{"compound": "Si", "space_group": "Fd-3m", "system": "interstitial Ca at the Frank partial of interstitial type, Burgers vector 1/3⟨111⟩, line along ⟨110⟩, fault plane (111), core structure: 5/7 ring, with every atom fourfold, one defect per 15.4 Å of line", "method": "HSE06 on r2SCAN geometries", "remark": "the same calculation in r2SCAN missed its lab check", "segregation energy to the dislocation for charge state +2, sign chosen so that positive means attraction [eV]": 1.89, "segregation energy to the dislocation for charge state +1, sign chosen so that positive means attraction [eV]": 2.23}
{"compound": "SiC", "space_group": "P63mc", "system": "Cr on Si's site at the Si core of the basal 90° Shockley partial, 4H polytype, Burgers vector 1/3⟨1-100⟩, line along ⟨11-20⟩, glide plane (0001), core structure: glide set, with the single-period reconstruction, one defect per 12.3 Å of line", "method": "dielectric-dependent r2SCAN hybrid on r2SCAN geometries", "remark": "the same calculation in r2SCAN missed its lab check in Si", "segregation energy to the dislocation for charge state 0, sign chosen so that positive means attraction [eV]": 1.04}
{"compound": "GaAs", "space_group": "F-43m", "system": "Li_i at the Ga core of the Lomer edge dislocation, Burgers vector 1/2⟨110⟩, line along ⟨110⟩, glide plane (001), core structure: 5/7 ring, one defect per 16.0 Å of line", "method": "HSE06 on r2SCAN geometries", "remark": "the same calculation in r2SCAN missed its lab check in Si; includes the potential of a charged line, which depends on the cell; the crystal between the cell's cores is strongly sheared", "dislocation binding energy for a Fermi level 0.28 eV above the valence band maximum, positive if attractive [eV]": 0.65, "dislocation binding energy for a Fermi level 0.69 eV above the valence band maximum, positive if attractive [eV]": 0.65}